DFT results

[r2SCAN] CdIn2F8 (space group C2/m): hull distance = 38 meV/atom, cohesive energy E_c = 3.85 eV/atom, density ρ = 5.24 g/cm³
[r2SCAN+rVV10] AuSbTe4 (space group C2/m): 46 component of the elastic stiffness tensor in Voigt notation = -3.5 GPa